At the DFT-r2SCAN level, Y2RhP (Amm2) shows an electric field gradient V_zz at Rh of 10.2 ×10²¹ V/m², an EFG asymmetry parameter η at the Rh site of 0.08, an electric field gradient V_zz at P of -2.95 ×10²¹ V/m² and an EFG asymmetry parameter η at the P site of 0.21.

At the DFT-r2SCAN level, intermetallic Rh₂MoGa (P4/mmm) shows an electric field gradient V_zz at Rh of 3.05 ×10²¹ V/m², an EFG asymmetry parameter η at the Rh site of 0.00, an electric field gradient V_zz at Mo of 2.38 ×10²¹ V/m², an EFG asymmetry parameter η at the Mo site of 0.00, a magnitude of the Mo quadrupole coupling constant of 1.27 MHz and a maximum molybdenum nuclear quadrupole resonance (NQR) frequency of 0.380 MHz.

At the DFT-r2SCAN level, intermetallic TaNiIr (P6₃/mmc) shows an electric field gradient V_zz at Ta of 15.4 ×10²¹ V/m², an EFG asymmetry parameter η at the Ta site of 0.00, a magnitude of the Ta quadrupole coupling constant of 1182 MHz, a maximum tantalum nuclear quadrupole resonance (NQR) frequency of 253 MHz, an electric field gradient V_zz at Ni of -0.63 ×10²¹ V/m² and an EFG asymmetry parameter η at the Ni site of 0.00.

According to DFT-r2SCAN, La₆PN₄ (Cmcm) has an electric field gradient V_zz at P of -2.30 ×10²¹ V/m².